Calculated properties

r2SCAN meta-GGA run on tetragonal LaFeSi3 (I4mm), uniaxial strain ∥ [110]: -4.5% finished: volume per atom = 16.5 Å^3/atom
PET-OMat-S (machine-learned potential) run on orthorhombic CoPt (Amm2) finished: bulk modulus B_0 = 195 GPa
DFT (PBEsol) run on tetragonal Hf5AlRh4 (P4/mmm) finished: enthalpy of formation = -0.72 eV atom⁻¹
r2SCAN meta-GGA run on monoclinic Mg2ZnGeO4 (C2/m) finished: hole effective mass (harmonic mean over directions) = 1.630 m₀, median energy of optical excitations = 6.954 eV
PET-OMat-S (machine-learned potential) run on Ga6BP6Sb (R3m) finished: bulk modulus B_0 = 73 GPa
MACE-MPA-0 (machine-learned potential) run on orthorhombic Al8SiCN4S2 (Amm2), uniaxial strain ∥ [100]: -4.5% finished: strain energy per atom = 12.07 meV atom⁻¹, uniaxial stress σ (positive in tension) = -6.015 GPa
LDA (VWN) run on trigonal Ta2SnS4Se2 (P3m1) finished: density of states N(E) averaged over approximately E_F ± 0.2 eV = 0.713 states/eV per atom
HSE06 hybrid DFT run on Ga3BN3As (Cm), at 9 GPa finished: density of states N(E) averaged over approximately E_F ± 0.2 eV = 0.075 states/eV per atom
GW (G0W0@PBEsol) run on monoclinic Ba2La2O5 (P21/c), biaxial ε_∥ = +1.5%, (001) plane finished: calculated direct band gap = 5.459 eV
MACE-MPA-0 (machine-learned potential) run on orthorhombic ordered Mg0.25Zn0.75Se0.25Te0.75 (Amm2) finished: enthalpy of formation = -0.60 eV atom⁻¹
HISS run on Ru2FeAl (Fm-3m), -1.6% biaxial strain in the (110) plane (remark: not the ground state) finished: total magnetic moment per atom = 1.10 μB per atom
DFT (PBEsol) run on tetragonal WZnSi2 (I-4m2), with the lattice vectors of WZnAl2 finished: mean nearest-neighbour distance = 2.613 Å, Si-site bond length averaged over the 12 nearest neighbours = 2.742 Å